Formula	Symmetry	Theory	Theoretical band gap with spin-orbit coupling [eV]
Ca3Pd4Sb2	C2/m	HSE06	0.00